Computed values

InF3(01-12) surface, reaction In* + 3 F* + SiI4(g) → In vacancy + InF2I(g) + SiFI3(g) at a top In atom (originally bonded to 6 F), 1.17 nm² cell
functional: rev-vdW-DF2//r2SCAN+rVV10
remark: r2SCAN+rVV10 missed its lab check on which materials etch
overall energy of reaction per atom etched: 2.78 eV

amorphous GaF3 (a-GaF3), reaction Ga* + 3 F* + 3 CH4(g) → Ga vacancy + Ga(CH3)3(g) + 3 HF(g) at a top Ga atom (originally bonded to 5 F), 1.39 nm² cell
functional: r2SCAN+rVV10
remark: this method missed its lab check on which materials etch; one site of one small amorphous model
overall energy of reaction per atom etched: 6.14 eV

β-ZrF4(100) decorated with a single ZrF4 unit, reaction Zr* + 4 F* + 4 HCl(g) → ZrCl4(g) + 4 HF(g) at the added Zr atom (originally bonded to 6 F), 1.54 nm² cell
functional: r2SCAN+rVV10
remark: this method missed its lab check on which materials etch
overall energy of reaction per atom etched: 2.82 eV

bulk ZnO crystal in P63mc, etch reaction ZnO(s) + 2 HCl(g) + 2 PEt3(g) → ZnCl2(PEt3)2(g) + H2O(g)
functional: HSE06-D3(BJ)//r2SCAN+rVV10
remark: only r2SCAN+rVV10 has a lab check's verdict
overall energy of reaction per atom etched: -2.46 eV

amorphous AlOF, reaction Al* + 3 F* + 3 Hacac(g) → Al vacancy + Al(acac)3(g) + 3 HF(g) at a top Al atom (originally bonded to 4 F and 2 O), in a rebuilt form of the surface, 1.39 nm² cell
functional: r2SCAN+rVV10
remark: this method missed its lab check on which materials etch; one site of one small amorphous model
overall energy of reaction per atom etched: 4.37 eV

fluorinated monoclinic HfO2(-111), with 18.3 F per nm², reaction Hf* + 4 F* + 2 Sn(acac)2(g) → Hf vacancy + HfF2(acac)2(g) + 2 SnF(acac)(g) at a top Hf atom (originally bonded to already come out onto the surface, 6.3 Å from its site, and has 6 F), in a rebuilt form of the surface, 1.31 nm² cell
functional: ωB97M-V//r2SCAN+rVV10
remark: r2SCAN+rVV10 missed its lab check on which materials etch; the surface has many rebuilt forms, and lower ones may exist; the surface is metastable, as it has a lower form
overall energy of reaction per atom etched: 1.90 eV

bulk AlF3 in R-3c, etch reaction AlF3(s) + PMe3(g) → AlF3(PMe3)(g)
functional: rev-vdW-DF2//r2SCAN+rVV10
remark: only r2SCAN+rVV10 has a lab check's verdict
overall energy of reaction per atom etched: 1.33 eV

ScF3(100) at its fivefold site, reaction Sc* + 3 F* + Si(CH3)3(OCH3)(g) → Sc vacancy + ScF2(OCH3)(g) + SiF(CH3)3(g) at a top Sc atom (originally bonded to 5 F), 1.62 nm² cell
functional: ωB97M-V//r2SCAN+rVV10
remark: r2SCAN+rVV10 missed its lab check on which materials etch; the vacancy's form may be peculiar to r2SCAN+rVV10
overall energy of reaction per atom etched: 5.42 eV

fluorinated beta-Ga2O3(010), 11.6 F/nm², reaction Ga* + 3 F* + 3 Sn(acac)2(g) → Ga vacancy + Ga(acac)3(g) + 3 SnF(acac)(g) at a top Ga atom (originally bonded to 3 F and 2 O), 1.37 nm² cell
functional: ωB97M-V//r2SCAN+rVV10
remark: r2SCAN+rVV10 missed its lab check on which materials etch; the surface is metastable, as it has a lower form
overall energy of reaction per atom etched: 3.09 eV

bulk ZnCl2 crystal in Pna21, etch reaction ZnCl2(s) + 2 CO(g) → ZnCl2(CO)2(g)
functional: ωB97M-V//r2SCAN+rVV10
remark: only r2SCAN+rVV10 has a lab check's verdict
overall energy of reaction per atom etched: 1.29 eV

HfF4(100) with one added HfF4 unit, reaction Hf* + 4 F* + C2H6(g) → HfF3(C2H5)(g) + HF(g) at the added Hf atom (originally bonded to 6 F), 1.52 nm² cell
functional: ωB97M-V//r2SCAN+rVV10
remark: r2SCAN+rVV10 missed its lab check on which materials etch
overall energy of reaction per atom etched: 4.46 eV

bulk SrF2 crystal in Fm-3m, etch reaction SrF2(s) + Hacac(g) → SrF(acac)(g) + HF(g)
functional: RPBE//r2SCAN+rVV10
remark: only r2SCAN+rVV10 has a lab check's verdict
overall energy of reaction per atom etched: 2.93 eV

fluorinated bixbyite Y2O3(111), with 3.1 F per nm², reaction Y* + 3 F* + 3 SiCl4(g) → Y vacancy + YCl3(g) + 3 SiFCl3(g) at a top Y atom (originally bonded to 3 O and 3 F), 1.94 nm² cell
functional: ωB97M-V//r2SCAN+rVV10
remark: r2SCAN+rVV10 missed its lab check on which materials etch
overall energy of reaction per atom etched: 7.56 eV

bulk CoO crystal in Fm-3m, etch reaction CoO(s) + 2 HCOOH(g) → Co(HCOO)2(g) + H2O(g)
functional: rev-vdW-DF2//r2SCAN+rVV10
remark: only r2SCAN+rVV10 has a lab check's verdict
overall energy of reaction per atom etched: 1.00 eV

bulk YF3 crystal in Pnma, etch reaction YF3(s) + 2 HNMe2(g) → YF(NMe2)2(g) + 2 HF(g)
functional: r2SCAN+rVV10
overall energy of reaction per atom etched: 7.67 eV

LaF3(0001) surface, reaction La* + 3 F* + 2 SiBr4(g) → La vacancy + LaFBr2(g) + 2 SiFBr3(g) at a top La atom (originally bonded to 9 F), 1.33 nm² cell
functional: r2SCAN+rVV10
remark: this method missed its lab check on which materials etch
overall energy of reaction per atom etched: 5.12 eV

SnF4(001) surface, reaction Sn* + 4 F* + 3 Hhfac(g) → Sn vacancy + SnF(hfac)3(g) + 3 HF(g) at a top Sn atom (originally bonded to 6 F), 1.65 nm² cell
functional: HSE06-D3(BJ)//r2SCAN+rVV10
remark: r2SCAN+rVV10 missed its lab check on which materials etch
overall energy of reaction per atom etched: 3.72 eV

LiF(100), reaction Li* + F* + CO(g) → Li vacancy + LiF(CO)(g) at a top Li atom (originally bonded to 5 F), 1.18 nm² cell
functional: HSE06-D3(BJ)//r2SCAN+rVV10
remark: not checked against measurements
overall energy of reaction per atom etched: 3.88 eV

amorphous ZrF4, reaction Zr* + 4 F* + 2 Al(CH3)3(g) → Zr vacancy + ZrF2(CH3)2(g) + 2 AlF(CH3)2(g) at a top Zr atom (originally bonded to 6 F), 1.39 nm² cell
functional: r2SCAN+rVV10
remark: this method missed its lab check on which materials etch; one site of one small amorphous model
overall energy of reaction per atom etched: 3.50 eV

bulk CoCl2 in R-3m, etch reaction CoCl2(s) + 2 CH3CN(g) → CoCl2(CH3CN)2(g)
functional: ωB97M-V//r2SCAN+rVV10
remark: only r2SCAN+rVV10 has a lab check's verdict
overall energy of reaction per atom etched: 0.78 eV

Mo(110) slab with an adatom, reaction Mo* + 2 Hacac(g) → Mo(acac)2(g) + H2(g) at the added Mo atom (originally bonded to 4 Mo), 1.75 nm² cell
functional: rev-vdW-DF2//r2SCAN+rVV10
remark: not checked against measurements
overall energy of reaction per atom etched: 1.09 eV

chlorinated monoclinic HfO2(-111), with 9.2 Cl per nm², reaction Hf* + 4 Cl* + 3 HCOOH(g) → Hf vacancy + HfCl(HCOO)3(g) + 3 HCl(g) at a top Hf atom (originally bonded to 4 O and 3 Cl), 1.31 nm² cell
functional: r2SCAN+rVV10
remark: this method missed its lab check on which materials etch; includes the strain of a crowded layer; may include a rearrangement of the surface
overall energy of reaction per atom etched: 1.37 eV

fluorinated α-Al2O3(0001), with 15.3 F per nm², reaction Al* + 3 F* + H(Me2amd)(g) → Al vacancy + AlF2(Me2amd)(g) + HF(g) (Me2amd = N,N'-dimethylacetamidinate) at a top Al atom (originally bonded to 3 O and 3 F), 1.37 nm² cell
functional: ωB97M-V//r2SCAN+rVV10
remark: r2SCAN+rVV10 missed its lab check on which materials etch
overall energy of reaction per atom etched: 4.27 eV

solid Cu in Fm-3m, etch reaction Cu(s) + 2 HCl(g) + PMe3(g) → CuCl2(PMe3)(g) + H2(g)
functional: r2SCAN+rVV10
overall energy of reaction per atom etched: -0.46 eV